Computed values

| formula | symmetry | functional | result |
|---|---|---|---|
| trigonal Ca10(AsO4)6S | #147 | DFT (r2SCAN) | ⟨q_Bader⟩(Ca) 1.64 e; ⟨q_Bader⟩(As) 2.80 e; ⟨q_Bader⟩(O) -1.32 e; ⟨q_Bader⟩(S) -1.52 e |
| K3PbNp3S8 | R-3m | r²SCAN+rVV10 | ⟨q_Bader⟩(K) 0.82 e; ⟨q_Bader⟩(Pb) 1.00 e; ⟨q_Bader⟩(Np) 2.00 e; ⟨q_Bader⟩(S) -1.18 e |
| orthorhombic MoRhIr2 | #38 | DFT (r2SCAN) | ⟨q_Bader⟩(Mo) 1.16 e; ⟨q_Bader⟩(Rh) -0.22 e; ⟨q_Bader⟩(Ir) -0.47 e |
| cubic Ba2MnNbS6 | #225 | DFT (r2SCAN) | ⟨q_Bader⟩(Ba) 1.55 e; ⟨q_Bader⟩(Mn) 1.36 e; ⟨q_Bader⟩(Nb) 2.04 e; ⟨q_Bader⟩(S) -1.08 e |